Simulation summary

freestanding (011)-oriented Hf₀.₅Zr₀.₅O₂ thin film 5 cation layers thick, cut from the ferroelectric orthorhombic Pca2_1 phase, polar axis along c, alternating Hf and Zr planes, clean surfaces by HSE06 on r2SCAN+rVV10 geometries (remark: not checked against measurements; it may have no barrier to the lower form; only metastable; the k-mesh can miss a band edge) → EA (bulk band edge, positive polar face) 0.54 eV, Eea relative to the bulk conduction-band edge (negatively polarised face) 2.08 eV